Simulation summary

surface reaction Ta(NH)I₄(a) → Ta(NH)I₃(a) + I(a) on the N termination of ε-TaN(10-11)
functional: harmonic transition-state theory on RPBE//rev-vdW-DF2
remark: a reactant or product has no intact minimum
log10 k_f(200 °C) in s⁻¹: 12.0
log10 k_f(300 °C) in s⁻¹: 12.1
log10 k_f(400 °C) in s⁻¹: 12.1

reaction Hdmpd* → dmpd* + H* on Ru(10-11), Hdmpd: 2,4-dimethyl-1,3-pentadiene, dmpd: 2,4-dimethylpentadienyl
functional: harmonic transition-state theory on r2SCAN+rVV10//rev-vdW-DF2
remark: the same calculation in rev-vdW-DF2 missed its lab check on barriers
log10 k_f(200 °C) in s⁻¹: 10.0
log10 k_f(300 °C) in s⁻¹: 10.5
log10 k_f(400 °C) in s⁻¹: 10.9
log10 of the reverse reaction rate per site in s⁻¹ at unit coverages and 300 °C: 3.0
log10 of the fraction of gas-phase collisions with the surface that lead to reaction at 300 °C: 0.0